Simulation summary

reaction AlCpI* → AlI* + (Cp)* on Al/Rh-terminated RhAl(110) | rev-vdW-DF2 | Al-C separation at the saddle point for the dissociating bond: 2.61 Å | magnitude of the TS imaginary frequency with the slab atoms held fixed: 138 cm^-1 | net adsorbate charge at the transition state from Bader analysis: 0.45 e | change in forward activation energy on including zero-point energy: -0.02 eV
Al(C<sub>2</sub>H<sub>5</sub>)<sub>2</sub>* → Al(C<sub>2</sub>H<sub>5</sub>)* + C<sub>2</sub>H<sub>5</sub>* on Al-terminated RuAl(100) | rev-vdW-DF2 | Al-C separation at the saddle point for the dissociating bond: 3.59 Å | magnitude of the TS imaginary frequency with the slab atoms held fixed: 28 cm^-1 | net adsorbate charge at the transition state from Bader analysis: -1.19 e | change in forward activation energy on including zero-point energy: -0.05 eV